## Al₂O₃-capped fcc Al(100) with a thin, melt-quenched cap, layer of 51 atoms per nm², mean of 2 samples, 128 Å² surface cell
r²SCAN results
remark: a learned potential made the layer
mean Al-Al bond length between added atoms and the substrate: 2.73 Å
mean Al-O bond length between added atoms and the substrate: 1.83 Å

## Al-terminated CsCl-type NiAl(100) under a thin melt-quenched Al2O3 layer, layer of 50 atoms per nm², mean of 2 samples, 131 Å² surface cell
r²SCAN results
remark: a learned potential made the layer
mean Al-Al bond length between added atoms and the substrate: 2.73 Å
mean Al-O bond length between added atoms and the substrate: 1.87 Å
mean Ni-Al bond length between added atoms and the substrate: 2.73 Å

## fcc Al(111) with one adsorbed Al atom per cell, 111 Å² surface cell
r²SCAN results
mean Al-Al bond length between added atoms and the substrate: 2.67 Å

## D022 Al3Hf(112) under a thin melt-quenched Al2O3 layer, layer of 52 atoms per nm², mean of 2 samples, 116 Å² surface cell
r²SCAN results
remark: a learned potential made the layer
mean Al-Al bond length between added atoms and the substrate: 2.74 Å
mean Al-O bond length between added atoms and the substrate: 1.90 Å
mean Hf-Al bond length between added atoms and the substrate: 2.95 Å
mean Hf-O bond length between added atoms and the substrate: 2.18 Å

## D019 Al3Y(0001) under a thin melt-quenched Al2O3 layer, layer of 51 atoms per nm², mean of 2 samples, 137 Å² surface cell
r²SCAN results
remark: a learned potential made the layer
mean Al-Al bond length between added atoms and the substrate: 2.65 Å
mean Al-O bond length between added atoms and the substrate: 1.87 Å
mean Y-O bond length between added atoms and the substrate: 2.35 Å